DFT results

| compound | space group | case | method | density of states within about 0.4 eV of the Fermi level [states/eV per atom] |
|---|---|---|---|---|
| TiZrCN | R3m | Ge_C (next to 3 Ti and 3 Zr), site fraction 1/8 | rev-vdW-DF2 | 0.361 |